{"compound": "monoclinic zirconium oxide", "system": "titanium–hafnium defect pair (Ti_{Zr}–Hf_{Zr}), charge -2, spin 1, about C1 symmetry, nucleus: Zr with 7 O at 1.98 to 2.32 Å, 3.93 Å from the atom with the most spin", "method": "r2SCAN on HSE06 geometries", "remark": "hardly checked against measurements for such a metal; the isotropic part lacks core polarization; in a test radical the isotropic part was over 25% off the all-electron value", "axial hyperfine parameter b of ⁹¹Zr (defined by A∥ = a + 2b) [MHz]": 0.46}
{"compound": "HfZrO4", "space_group": "Pc", "system": "N on O's site next to N on O's site, polar orthorhombic phase, Hf and Zr in alternate (001) planes, charge +1, spin 1/2, on the O site with 1 Hf and 2 Zr at a mean 2.11 Å and the O site with 1 Hf and 2 Zr at a mean 2.11 Å, about C1 symmetry, nucleus: Zr with 5 O at 2.05 to 2.22 Å and 2 N at 2.06 to 2.20 Å, 2.06 Å from the atom with the most spin", "method": "PBEsol on HSE06 geometries", "remark": "the isotropic part lacks core polarization", "axial hyperfine parameter b of ⁹¹Zr (defined by A∥ = a + 2b) [MHz]": -2.12}